Computed values

rhombohedral NaSc3S4 (space group R-3m) by r2SCAN+rVV10 -> polarised reflectance contrast ΔR at 633 nm 31 points